Computed values

Crystal & System & Theory & Remark & Length of the breaking Ru-C bond in the transition state [angstrom] & Magnitude of the TS imaginary frequency with the slab atoms held fixed [cm^-1] & Total net Bader charge of the adsorbed species in the TS geometry [e] & Change in forward activation energy on including zero-point energy [eV] \\
\hline
reaction Ru(C6H6)(tmm)* → Ru(tmm)* + C6H6* on Ru(0001) precovered with 10.1 H per nm² & 1.59 nm² cell, tmm: trimethylenemethane & rev-vdW-DF2 & the search may have missed a lower arrangement of the layer; DFT didn't follow the whole path & 2.19 & 66 & -0.19 & -0.03 \\